Relaxed structures from a DFT study of interstitial Na at the intrinsic stacking fault on (111) in AlSb (F-43m)

They can include metastable forms, forms that only their symmetry keeps from distorting, and reference structures, such as a clean host or a free molecule. Many lattices were held, and may come from another functional. Learned potentials proposed many of the starting structures, and made any amorphous part.

A periodic cell with the fault and a point defect at one site (96 Al, 1 Na and 96 Sb atoms, charge +1), relaxed in r2SCAN:
193
Lattice="13.1117 -7.5701 0 0 15.1401 0 0 0 28.5801" pbc="T T T"
Sb 8.736 0.002 2.642
Sb 2.191 3.78 2.649
Sb 4.376 7.568 2.65
Sb 8.757 7.572 2.641
Sb 2.19 11.339 2.642
Sb 6.561 -3.79 2.653
Sb 10.93 -3.791 2.65
Sb 4.378 -0.005 2.651
Sb 6.563 3.779 2.651
Sb 10.931 3.781 2.653
Sb 0.005 7.568 2.65
Sb 0.003 15.135 2.65
Al 8.745 -5.05 3.541
Al 6.561 -1.268 3.541
Al 10.923 -1.261 3.508
Al 0.006 2.52 3.528
Al 4.375 2.52 3.53
Al 8.748 2.521 3.541
Al 2.19 6.303 3.527
Al 6.571 6.31 3.507
Al 10.932 6.302 3.541
Al 0.003 10.09 3.541
Al 4.378 10.09 3.541
Al 2.19 13.864 3.508
Sb 13.105 -5.057 6.215
Sb 8.755 -5.04 6.221
Sb 6.55 -1.262 6.221
Sb 10.846 -1.215 6.187
Sb 4.389 2.515 6.217
Sb 8.738 2.529 6.221
Sb 2.192 6.321 6.214
Sb 10.944 6.308 6.221
Sb 6.652 6.358 6.186
Sb 0.002 10.079 6.221
Sb 4.38 10.079 6.221
Sb 2.191 13.774 6.188
Al 8.718 -2.53 7.132
Al 12.989 -2.452 7.07
Al 2.19 1.109 7.07
Al 6.572 1.253 7.133
Al 10.921 1.286 7.132
Al 8.778 5.039 7.132
Al 13.099 5.02 7.132
Al 4.51 5.123 7.067
Al 2.191 8.842 7.132
Al 10.922 8.822 7.132
Al 6.573 8.858 7.132
Al 4.395 12.59 7.132
Na 2.199 3.787 8.022
Sb 8.744 -2.524 9.803
Sb 13.103 -2.517 9.811
Sb 2.192 1.242 9.811
Sb 6.565 1.256 9.804
Sb 10.929 1.261 9.803
Sb 8.75 5.046 9.803
Sb 4.394 5.053 9.81
Sb 2.191 8.832 9.803
Sb 6.565 8.831 9.802
Sb 10.929 8.827 9.803
Sb 0.006 12.61 9.802
Sb 4.376 12.61 9.803
Al 6.562 -3.788 10.709
Al 10.918 -3.796 10.709
Al 4.391 -0.012 10.71
Al 8.749 -0.004 10.71
Al 6.577 3.773 10.71
Al 10.932 3.782 10.709
Al 0.005 7.584 10.709
Al 4.378 7.584 10.709
Al 8.746 7.566 10.709
Al 13.104 7.558 10.709
Al 2.191 11.354 10.709
Al 2.192 3.783 10.861
Sb 6.56 -3.788 13.39
Sb 10.926 -3.79 13.39
Sb 4.379 -0.006 13.391
Sb 8.746 -0.003 13.391
Sb 6.564 3.78 13.391
Sb 10.931 3.782 13.39
Sb 0.004 7.572 13.39
Sb 4.375 7.572 13.391
Sb 8.745 7.567 13.39
Sb 2.19 11.352 13.39
Sb 0 15.135 13.39
Sb 2.19 3.782 13.494
Al 8.742 -2.525 14.294
Al 13.089 -2.511 14.311
Al 2.189 1.227 14.312
Al 6.562 1.257 14.297
Al 10.928 1.261 14.294
Al 8.748 5.045 14.293
Al 4.401 5.059 14.312
Al 2.189 8.831 14.296
Al 6.563 8.831 14.293
Al 10.928 8.828 14.296
Al 0.004 12.61 14.293
Al 4.375 12.61 14.294
Sb 10.931 -6.311 16.977
Sb 4.375 -2.527 16.975
Sb 8.745 -2.526 16.975
Sb 2.19 1.252 16.989
Sb 6.56 1.259 16.978
Sb 10.93 1.26 16.975
Sb -0.001 5.047 16.988
Sb 4.381 5.047 16.989
Sb 8.747 5.044 16.975
Sb 2.19 8.828 16.977
Sb 6.561 8.829 16.975
Sb 0.005 12.613 16.975
Al 6.561 -3.788 17.868
Al 10.926 -3.789 17.874
Al 4.379 -0.007 17.874
Al 8.746 -0.003 17.869
Al 2.19 3.782 17.868
Al 6.566 3.781 17.874
Al 10.931 3.782 17.869
Al 0.003 7.572 17.873
Al 4.377 7.572 17.874
Al 8.746 7.567 17.869
Al 2.19 11.352 17.869
Al 0.001 15.133 17.874
Sb 6.56 -3.788 20.54
Sb 10.929 -3.789 20.544
Sb 4.376 -0.004 20.545
Sb 8.746 -0.003 20.541
Sb 2.19 3.782 20.54
Sb 6.562 3.781 20.545
Sb 10.931 3.782 20.54
Sb 0.004 7.568 20.544
Sb 4.376 7.568 20.545
Sb 8.746 7.567 20.541
Sb 2.19 11.352 20.541
Sb 0.004 15.136 20.544
Al 2.19 -1.266 21.43
Al 6.562 -1.266 21.43
Al 10.931 -1.265 21.43
Al 0.005 2.52 21.428
Al 4.375 2.52 21.428
Al 8.748 2.519 21.43
Al 2.19 6.305 21.428
Al 6.561 6.306 21.43
Al 10.93 6.304 21.43
Al 0.004 10.092 21.43
Al 4.375 10.092 21.43
Al 8.744 10.09 21.43
Sb 2.19 -1.266 24.105
Sb 6.561 -1.266 24.105
Sb 10.931 -1.265 24.105
Sb 0.006 2.52 24.102
Sb 4.375 2.52 24.103
Sb 8.747 2.519 24.105
Sb 2.19 6.303 24.102
Sb 6.561 6.305 24.105
Sb 10.931 6.304 24.104
Sb 0.004 10.091 24.104
Sb 4.376 10.09 24.104
Sb 8.745 10.089 24.104
Al 10.933 -6.311 24.985
Al 4.376 -2.527 24.991
Al 8.746 -2.528 24.991
Al 2.19 1.258 24.989
Al 6.56 1.258 24.986
Al 10.932 1.258 24.991
Al 0.005 5.043 24.989
Al 4.376 5.043 24.989
Al 8.746 5.043 24.991
Al 2.19 8.827 24.985
Al 6.56 8.828 24.991
Al 0.005 12.614 24.991
Sb 10.934 -6.311 27.661
Sb 8.745 -2.528 27.668
Sb 2.19 1.257 27.666
Sb 6.558 1.259 27.662
Sb 10.931 1.258 27.668
Sb 0.004 5.043 27.666
Sb 4.376 5.042 27.666
Sb 8.746 5.042 27.668
Sb 2.19 8.824 27.661
Sb 6.561 8.828 27.668
Sb 0.005 12.612 27.668
Sb 4.376 12.612 27.668
Al 10.932 -3.79 28.55
Al 0.005 -0.004 28.55
Al 8.742 -0.002 28.545
Al 2.19 3.781 28.547
Al 6.561 3.78 28.55
Al 0.005 7.566 28.549
Al 4.375 7.566 28.549
Al 8.751 7.568 28.544
Al 2.19 11.346 28.545
Al 4.376 -0.004 28.55
Al 10.932 3.781 28.553
Al 6.561 11.351 28.553

A periodic cell with the fault and a point defect at one site (96 Al, 1 Na and 96 Sb atoms, charge +1), relaxed in r2SCAN:
193
Lattice="13.1117 -7.5701 0 0 15.1401 0 0 0 28.5801" pbc="T T T"
Al 4.382 -0.007 0
Al 0.005 7.574 0.001
Al 8.741 7.563 0
Sb 6.561 -3.789 2.665
Sb 10.931 -3.789 2.667
Sb 0.005 -0.004 2.667
Sb 4.378 -0.005 2.671
Sb 8.747 -0.004 2.665
Sb 2.19 3.781 2.667
Sb 6.56 3.781 2.665
Sb 10.931 3.782 2.665
Sb 0.005 7.569 2.671
Sb 4.375 7.566 2.665
Sb 8.744 7.565 2.671
Sb 2.19 11.352 2.665
Al 8.746 -5.05 3.554
Al 2.19 -1.266 3.554
Al 6.563 -1.267 3.555
Al 10.931 -1.265 3.554
Al 0.005 2.52 3.554
Al 4.376 2.52 3.554
Al 8.746 2.52 3.553
Al 2.191 6.305 3.554
Al 6.558 6.303 3.555
Al 10.931 6.304 3.554
Al 0.005 10.093 3.555
Al 4.376 10.09 3.553
Sb 8.746 -5.051 6.229
Sb 6.562 -1.267 6.228
Sb 10.931 -1.267 6.229
Sb 0.004 2.519 6.229
Sb 4.374 2.519 6.228
Sb 8.746 2.519 6.227
Sb 2.19 6.303 6.229
Sb 6.559 6.303 6.229
Sb 10.931 6.305 6.229
Sb 0.004 10.091 6.229
Sb 4.375 10.089 6.227
Sb 2.189 13.874 6.229
Al 10.931 -6.313 7.115
Al 4.375 -2.527 7.111
Al 8.747 -2.528 7.116
Al 2.19 1.257 7.114
Al 6.56 1.257 7.111
Al 10.931 1.257 7.111
Al 0.005 5.042 7.115
Al 4.374 5.042 7.115
Al 8.746 5.043 7.111
Al 2.189 8.827 7.111
Al 6.561 8.827 7.111
Al 0.005 12.614 7.115
Sb 4.374 -2.526 9.786
Sb 8.745 -2.528 9.792
Sb 2.19 1.257 9.792
Sb 6.559 1.257 9.786
Sb 10.932 1.256 9.786
Sb 0.005 5.042 9.793
Sb 4.376 5.043 9.791
Sb 8.747 5.044 9.786
Sb 2.189 8.826 9.786
Sb 6.562 8.827 9.786
Sb 10.931 8.827 9.793
Sb 0.005 12.612 9.792
Al 10.931 -3.789 10.682
Al 4.376 -0.004 10.681
Al 8.745 -0.001 10.675
Al 2.191 3.781 10.681
Al 6.564 3.78 10.675
Al 10.929 3.778 10.675
Al 0.005 7.566 10.681
Al 4.376 7.569 10.675
Al 8.746 7.566 10.681
Al 2.192 11.348 10.675
Al 6.558 11.35 10.676
Al 0.005 15.135 10.682
Sb 10.93 -3.788 13.376
Sb 4.379 -0.006 13.373
Sb 8.744 0.003 13.364
Sb 2.193 3.782 13.375
Sb 6.57 3.778 13.364
Sb 10.925 3.775 13.364
Sb 0.005 7.569 13.373
Sb 4.377 7.575 13.364
Sb 8.744 7.564 13.373
Sb 2.197 11.345 13.364
Sb 6.553 11.348 13.364
Sb 0.006 15.134 13.376
Al 8.735 -2.522 14.237
Al 4.388 5.049 14.235
Al 0.005 12.599 14.236
Al 2.194 1.256 14.26
Al 6.56 1.259 14.269
Al 10.93 1.255 14.269
Al 0.006 5.045 14.257
Al 8.749 5.042 14.269
Al 2.192 8.826 14.269
Al 6.562 8.829 14.269
Al 10.93 8.826 14.258
Al 4.373 12.612 14.269
Sb 8.66 -2.476 16.927
Sb 4.47 5.096 16.925
Sb 0.007 12.51 16.926
Sb 10.929 1.246 16.959
Sb 2.206 1.252 16.956
Sb 6.555 1.267 16.959
Sb 8.761 5.045 16.959
Sb 0.008 5.059 16.954
Sb 2.196 8.816 16.959
Sb 6.571 8.838 16.959
Sb 10.921 8.821 16.954
Sb 4.365 12.615 16.959
Al 10.803 -3.713 17.81
Al 2.328 3.861 17.808
Al 0.007 14.985 17.808
Al 4.39 -0.01 17.873
Al 8.737 0.024 17.874
Al 6.595 3.776 17.874
Al 10.915 3.757 17.874
Al 0.007 7.58 17.873
Al 4.389 7.596 17.874
Al 8.737 7.56 17.873
Al 2.212 11.327 17.874
Al 6.532 11.347 17.874
Na 0.016 2.524 18.753
Sb 6.559 -3.787 20.545
Sb 4.383 -0.007 20.544
Sb 8.745 -0.002 20.545
Sb 2.208 3.789 20.55
Sb 6.566 3.783 20.544
Sb 10.934 3.778 20.545
Sb 0.007 7.57 20.543
Sb 4.381 7.568 20.545
Sb 8.745 7.563 20.543
Sb 2.191 11.348 20.545
Sb 0.008 15.121 20.549
Sb 10.917 -3.78 20.552
Al 2.207 -1.273 21.443
Al 6.566 -1.268 21.445
Al 10.934 -1.248 21.444
Al 4.393 2.51 21.443
Al 8.748 2.52 21.445
Al 2.192 6.32 21.443
Al 6.561 6.304 21.444
Al 10.921 6.297 21.443
Al 0.007 10.092 21.445
Al 4.376 10.09 21.446
Al 8.733 10.08 21.444
Al 0.005 2.521 21.595
Sb 8.743 -5.048 24.115
Sb 6.561 -1.265 24.116
Sb 10.928 -1.262 24.116
Sb 4.381 2.523 24.115
Sb 8.747 2.52 24.116
Sb 2.195 6.307 24.115
Sb 6.563 6.305 24.115
Sb 10.933 6.301 24.115
Sb 0.006 10.09 24.115
Sb 4.376 10.09 24.116
Sb 2.191 13.871 24.115
Sb 0.006 2.521 24.221
Al 4.379 -2.528 25.011
Al 8.744 -2.525 25.012
Al 2.219 1.243 25.028
Al 6.565 1.257 25.011
Al 10.932 1.262 25.011
Al 4.379 5.045 25.011
Al 8.745 5.042 25.01
Al 0.006 5.075 25.029
Al 2.191 8.832 25.011
Al 6.559 8.827 25.011
Al 10.905 8.813 25.029
Al 0.006 12.611 25.012
Sb 4.376 -2.527 27.682
Sb 8.746 -2.526 27.682
Sb 2.197 1.255 27.695
Sb 6.562 1.258 27.682
Sb 10.932 1.259 27.682
Sb 4.377 5.044 27.682
Sb 8.746 5.044 27.682
Sb 0.005 5.05 27.696
Sb 2.19 8.829 27.682
Sb 6.561 8.828 27.682
Sb 10.926 8.825 27.696
Sb 0.005 12.613 27.682
Al 6.561 -3.789 28.572
Al 10.929 -3.787 28.575
Al 8.747 -0.003 28.573
Al 2.193 3.783 28.575
Al 6.562 3.781 28.572
Al 10.931 3.782 28.573
Al 4.376 7.567 28.572
Al 2.192 11.352 28.572
Al 0.006 15.134 28.575
